Computed values

Calculations on Al2Te2S in P1 with r²SCAN+D3(BJ) (remark: doubtful: it includes the strain energy of another functional's geometry) yield an enthalpy of mixing ΔH_mix from the Cc end members Al2Te3 and Al2S3 of 45.90 meV/atom.